formula; symmetry; case; method; remark; energy of formation [eV]
Hf4InGa; No. 124; neutral Hf-on-Ga antisite, 24 atoms per supercell, pure elements as reference; r²SCAN; -; 2.27
NbMo3As6; Cm; neutral Nb-on-As antisite (site 6 of 6), 30-atom cell, from the pure elements; r²SCAN; -; 2.10
Pd6CuIn5; C2/m; neutral In vacancy (site 2 of 3), 24-atom cell, from the pure elements; PBEsol; doubtful; 1.78
KInTe2; I4/mcm; neutral Te interstitial, 32-atom cell, from the pure elements; SevenNet-0 (machine-learned potential); doubtful; 0.76
Hf3GeO8; No. 10; neutral H interstitial, 24 atoms per supercell, pure elements as reference; r²SCAN+rVV10; doubtful: it includes the strain energy of another functional's geometry; 1.52
TiNbZn4; No. 216; neutral vacancy on the Nb sublattice, 24 atoms per supercell, pure elements as reference; HSE06; doubtful: it includes the strain energy of another functional's geometry; 1.52
TaNb8; No. 139; neutral N interstitial, 27-atom supercell, Ta-rich conditions; mBEEF; doubtful: it includes the strain energy of another functional's geometry; -2.68
Zr6IrTe2; No. 157; neutral Ir-on-Te antisite, 27 atoms per supercell, pure elements as reference; vdW-DF-cx; doubtful: it includes the strain energy of another functional's geometry; 1.11